Crystal	Space group	Case	Theory	Remark	Result
Ba2In2O5	Ima2	Ga substituting for In (6-fold site), 1 in 8	r2SCAN	-	substitution energy -0.14 eV
Pt7ZnCu	P312	-	LDA	doubtful: it includes the strain energy of another functional's geometry	energy of formation -0.17 eV/atom